{"compound": "Nb₃C₂S₂", "space_group": "No. 164", "method": "r²SCAN", "magnetic moment per atom [μB/atom]": 0.00}